Calculated properties

Q: What does optB88-vdW//r2SCAN+rVV10 give for HfCl4 adsorbed on a full inhibitor layer of butylamine (bound by BuNH2 + OH* → C4H10N* + H2O; 4.2 per nm²), less one molecule per cell, on a-HfO2 slab with 6.7 surface OH per nm² (simulation cell cross-section 1.19 nm²) (remark: not checked against measurements; includes a rearrangement of the surface; one patch of a glass that a learned potential made)?
A: The molecular adsorption energy (negative if bound) is -1.95 eV.

Task: estimate the RPBE ΔSCF on r2SCAN+rVV10 geometries result for a C atom (bonded to 3 H and C; 2.5 Å above the adsorbate-free surface's top heavy atom) of intact adsorbed acetylacetone (enol) on p(2×1)-O/Mo(110) (0.5 ML, threefold hollow) (surface coverage 0.89 nm⁻²) (remark: its lab check passed, but had no case like this; at best metastable, as a reacted form is lower).
Answer: core-level C 1s binding energy (from the Fermi level, calibrated to one measured line) 284.93 eV

Task: estimate the r2SCAN+rVV10 result for an inhibitor layer of phenol (bound by phenol + OH* → C6H5O* + H2O) on a-Al2O3 slab with 7.2 surface OH per nm² (simulation cell cross-section 1.11 nm²) (remark: this method missed its lab check on layers' densities and losses; one patch of a glass that a learned potential made; the slab has a lower form).
Answer: reaction energy per added molecule (from 0 to 0.9 per nm²) -0.56 eV, reaction energy per added molecule (from 0.9 to 1.8 per nm²) -0.45 eV, reaction energy per added molecule (from 1.8 to 2.7 per nm²) -0.29 eV, reaction energy per added molecule (from 2.7 to 3.6 per nm²) -0.28 eV and reaction energy per added molecule (from 3.6 to 4.5 per nm²) 0.41 eV

Task: estimate the scalar-relativistic PBE0 result for an isolated pair of neutral Ne and Tl atoms (lowest electronic state found, head-on collision, by centre-of-mass energy) (remark: not checked against measurements; lacks spin-orbit coupling, which matters here).
Answer: distance of closest approach (at 1 eV) 2.151 Å, distance of closest approach (at 3 eV) 1.860 Å, distance of closest approach (at 10 eV) 1.554 Å, distance of closest approach (at 30 eV) 1.291 Å and distance of closest approach (at 100 eV) 1.012 Å

Q: What does HISS give for N occupying the oxygen site in amorphous 2:1:1 In-Ga-Zn oxide (first shell of the O site before the defect is introduced: Ga at 1.79 Å, Zn at 1.93 Å, In at 2.08 Å) (remark: a learned potential made the glass; not checked against measurements, and a related check on crystals missed; one site in one model)?
A: The reaction energy of filling the O vacancy (negative if favourable) (from ½N2, charge 0 when empty and -1 when filled, Fermi level at the conduction band minimum) is 0.44 eV and the reaction energy of filling the O vacancy (negative if favourable) (from ½N2, charge +2 when empty and -1 when filled, Fermi level at the conduction band minimum) is -0.52 eV.

Q: What does HSE06 on r2SCAN geometries give for an O atom (bonded to 2 In, 1 Ga and 1 Zn; 3.01 Å from the defect) at an O vacancy holding two H (charge +2; as one H on metal and a hydroxyl; the missing O was bonded to 3 In and 1 Ga; nearest metals Ga at 1.8 Å, In at 2.3 Å, In at 2.5 Å, In at 2.5 Å and Ga at 3.6 Å) in In-Ga-Zn oxide (amorphous, 2:1:2 metal atomic ratio) (remark: such values missed their lab check; a learned potential made the glass)?
A: The quadrupole coupling C_Q of ¹⁷O is -3.45 MHz.

Task: estimate the r2SCAN-D4//ωB97X-D3(BJ) result for gas-phase negative ion formation via e⁻ + CrO2 → CrO + O⁻ (remark: not checked against measurements; the double hybrid and the other functionals disagree).
Answer: thermochemical threshold energy at 0 K 3.95 eV

Q: What does transition-state theory on r2SCAN+rVV10 give for the reaction HfCp(NMe2)3 → C11H22HfN3* + H* (by C-H scission; HfCp(NMe2)3 = (cyclopentadienyl)tris(dimethylamido)hafnium) at a full inhibitor layer of hexafluoroacetylacetone (enol) (bound by Hhfac → C5HO2F6* + ½ H2; 2.5 per nm²) on bare Ru(0001) (1.57 nm² cell, gas at 10 Pa) (remark: not checked against measurements; a product has no bond to the surface, and might desorb; an unconfirmed saddle; assumes that the H is carried off; the inhibitors move aside, over an unknown barrier; with estimated vibrations)?
A: The log10 of the net rate per site in s⁻¹, ignoring competing reactions (150 °C) is -3.6, the log10 of the net rate per site in s⁻¹, ignoring competing reactions (250 °C) is -4.2 and the log10 of the net rate per site in s⁻¹, ignoring competing reactions (350 °C) is -4.7.

Task: estimate the harmonic transition-state theory on RPBE//rev-vdW-DF2 result for the reaction Al(N(CH3)2)3Cl* → Al(N(CH3)2)3* + Cl* on Al/Sc-terminated Al3Sc(111).
Answer: log10 of the forward rate constant in s⁻¹ (200 °C) 10.7, log10 of the forward rate constant in s⁻¹ (300 °C) 11.4, log10 of the forward rate constant in s⁻¹ (400 °C) 11.9 and log10 of the backward rate constant in s⁻¹ (300 °C, per site at unit coverages) 5.5

Task: estimate the scalar-relativistic r2SCAN result for an isolated pair of neutral B and Sn atoms (lowest electronic state found, spin-unrestricted).
Answer: net number of unpaired spins (1.5 Å apart) 1, net number of unpaired spins (1.6 Å apart) 1, net number of unpaired spins (1.8 Å apart) 3 and net number of unpaired spins (2 Å apart) 3

Q: What does r²SCAN give for near-interface H interstitial in Si3N4/Si(001) (0.3 Å on the Si side of interface 2, coordinated by 1 N at charge +1 and by 1 Si at charge -1) (remark: one site in one model; one charge is only metastable; the H stays a proton, with its electrons on the stack's own atoms; the same calculation in HSE06 missed its lab check)?
A: The transition level above valence band of Si (0/-1) is -0.01 eV.

Q: What does PW6B95-D3(BJ)//ωB97X-D3(BJ) give for the gas-phase reaction CH3CH2SH + SiCl(OSiH3)3 → HCl + Si(OSiH3)3(SCH2CH3) (second reactant: a molecular model of a chloride; surface modeled: silica) (remark: not checked against measurements)?
A: The activation enthalpy at 298 K (from separated reactants, singlet path) is 92.3 kJ/mol.

Q: What does PBEsol give for the band of the Si-Si stretch of Si bonded to two Cl and two Si (mixed with the symmetric Si-Cl stretch of Cl bonded to Si; the higher in wavenumber of 2 such; one mode per cell) at the reacting site after the step SiCl2(g) → SiCl2* (at the two atoms of one dimer (bare Si and bare Si)) on clean Si(001)-2×1 (2.4 nm² cell) (remark: the product may have lower forms)?
A: The harmonic wavenumber is 576 cm-1.

Task: estimate the HSE06-D3(BJ)//r2SCAN+rVV10 with a CCSD(T) cluster correction result for the etch step (*O)SiF3 + CH2F2(g) → *OCH2F + SiF4(g) (CH2F2 breaking the last Si-O back bond; once the site has reacted with 2 HF) on α-cristobalite SiO2 cut along the (101) plane and hydroxylated to 4.9 Q³ Si–OH groups per nm² (supercell cross-section 1.63 nm²) (remark: r2SCAN+rVV10 missed its lab check on barriers).
Answer: activation barrier (from the adsorbed state) 2.73 eV, transition-state energy (relative to the separated reactants) 2.39 eV and reverse barrier (from the adsorbed products) 2.83 eV

Q: What does r²SCAN give for the O_i-H_i associate in bixbyite In2O3 (charge -1, C3 symmetry, local vibrational mode: the 3rd highest of 5, 2-fold degenerate) (remark: its lab check passed, but had no case like this)?
A: The harmonic wavenumber is 720 cm-1 and the harmonic wavenumber (¹⁸O in place of ¹⁶O at the defect's O) is 715 cm-1.

Task: estimate the HSE06 result for wurtzite Al0.67Sc0.33N with 16.7% Lu on the cation sublattice (relaxed lattice parameters and positions (zero stress), one Al24Sc16Lu8N48 SQS, no configurational averaging) (remark: the same calculation in r2SCAN+rVV10 missed its lab check).
Answer: optical permittivity perpendicular to c 5.02 and optical permittivity along c 5.26